HSE run on rutile GeO2 [P42/mnm], Pd on Ge's site, charge -1, spin 1/2, about C2h symmetry, nucleus: Ge with 6 O at 1.87 to 1.92 Å, 3.42 Å from the atom with the most spin, mean of 2 alike finished: quadrupole coupling eQVzz/h of ⁷³Ge = 13.4 MHz, field-gradient asymmetry η = 0.07, net spin on the atom (in its Voronoi cell) = 0.001 electrons